crystal	space group	theory	interband ε2 (0.5 eV)	interband ε2 (0.75 eV)	interband ε2 (1 eV)	interband ε2 (1.25 eV)	interband ε2 (1.5 eV)	interband ε2 (2 eV)
SrMg8Zn4	#139	r2SCAN	129	71	53	48	34	18